Computed values

Task: estimate the r²SCAN+rVV10 result for La4GeBr5 in C2/m.
Answer: density 5.06 g/cm³, energy above competing phases 26 meV/atom, cohesive energy 4.67 eV/atom and states at Fermi level 0.43 per eV per atom

Task: estimate the r²SCAN+rVV10 result for Na2PtS2 in Cmc21.
Answer: density 5.16 g/cm³, energy above competing phases -23 meV/atom and cohesive energy 3.92 eV/atom

Q: What does r²SCAN+rVV10 give for K2SeTe2 in Immm?
A: The density is 4.09 g/cm³ and the cohesive energy is 2.72 eV/atom.

Task: estimate the DFT-r2SCAN result for ZrV2H3 in R-3.
Answer: density 5.79 g/cm³, energy above competing phases 60 meV/atom, cohesive energy 4.02 eV/atom and states at Fermi level 0.34 per eV per atom

Task: estimate the r²SCAN+rVV10 result for ThGeTe in P4/nmm.
Answer: density 8.79 g/cm³, cohesive energy 5.42 eV/atom and states at Fermi level 0.18 per eV per atom
Measurements on ThGeTe (tetragonal) find a density of 8.97 g/cm³ (powder, X-ray density).

Task: estimate the DFT-r2SCAN result for O5PbTi2 in Pmmn.
Answer: density 5.78 g/cm³, energy above competing phases 39 meV/atom and cohesive energy 6.10 eV/atom

Q: What does DFT-r2SCAN give for ErIrSn in P-62m?
A: The density is 12.85 g/cm³, the energy above competing phases is -92 meV/atom and the states at Fermi level is 0.59 per eV per atom.

Task: estimate the r²SCAN+rVV10 result for Cl2O2RbTa in P4/mmm.
Answer: density 4.83 g/cm³, energy above competing phases 78 meV/atom and cohesive energy 5.43 eV/atom